Calculated properties

Calculations on acetic acid adsorbed on Mo(110), with half a layer of O in threefold hollows (2×1) (associative (non-dissociative) adsorption at 0.89 nm⁻²) with RPA@PBEsol//r2SCAN+rVV10 (remark: not checked against measurements) yield an adsorption energy (negative if bound) of -1.16 eV.
With rev-vdW-DF2, we obtain for the BH2Cl/Rh(211) adsorption system (remark: this method missed its lab check) an adsorption energy E_ads (negative = bound) of -2.53 eV and an energy of formation from BH3(g), HCl(g) and H2(g) of -3.48 eV.
Calculations on iPrOH adsorbed on bare TiN(100) (coverage 0.86 per nm², intact) with r2SCAN+rVV10 (remark: this method missed its lab check) yield an adsorption energy (negative if bound) of -0.94 eV.
With RPBE-D3//r2SCAN+rVV10, we obtain for pyridine adsorbed on GaN(0001), with OH on three in four of the top Ga atoms and H2O on the rest (coverage 0.95 per nm², intact) (remark: not checked against measurements; the slab has an unscreened polarization field; the surface is metastable, as it has a lower form) an adsorption energy (negative if bound) of -0.65 eV.